crystal  space group  system  theory  remark  energy relative to the ferromagnetically initialized configuration [meV per V atom]
VSnTe4  P3m1  no spin  DFT-LDA  doubtful: it includes the strain energy of another functional's geometry  181.4
W2V2Se3Te5  P3m1  spin-unpolarized  DFT (PBE)  doubtful: it includes the strain energy of another functional's geometry  91.92
WVSe4  P2_1/c  ferromagnetic (001) planes stacked antiferromagnetically  RPBE  doubtful: it includes the strain energy of another functional's geometry  72.27
CsVI3  P6_3/mmc  spin-unpolarized  DFT (r2SCAN)  -  2180
Mg4VN4  P-43m  spin-unpolarized  LAK  -  444.1
In2V2O3S3  C2  spin-unpolarized  PBE+U  doubtful: it includes the strain energy of another functional's geometry  1274
BaVSe3  P6_3/mmc  spin-unpolarized  optB88-vdW  doubtful: it includes the strain energy of another functional's geometry  91.04
ScVZn2  P4/mmm  ferromagnetic (100) planes stacked antiferromagnetically  DFT-LDA  doubtful: it includes the strain energy of another functional's geometry  -120.9